DFT results

MgCd2Zn2O5 in C2
functional: r²SCAN
median energy of the optical transitions: 5.935 eV
energy relative to the I-4m2 order: -1.842 meV/atom

Cd5 Pb1 S3 Se3 in P3m1
functional: r²SCAN
formation energy: -0.70 eV per atom